crystal, space group, functional, remark, energy of mixing from AlNbO4 and AlTaO4 in the Cmmm structure [meV/atom]
Al2TaNbO8, Immm, MACE-MPA-0+D3(BJ) (machine-learned potential), doubtful: the cell and its end members may not have kept one structure, -0.625